First-principles data

Formula  System  Functional  Nearest-neighbour Ag–S distance, charge state +3 [Å]  Nearest-neighbour Ag–S distance, charge state +1 [Å]  Nearest-neighbour Ag–S distance, charge state -1 [Å]
stibnite (antimony(III) sulfide)  point defect Ag_i  r2SCAN+rVV10  2.44  2.38  2.50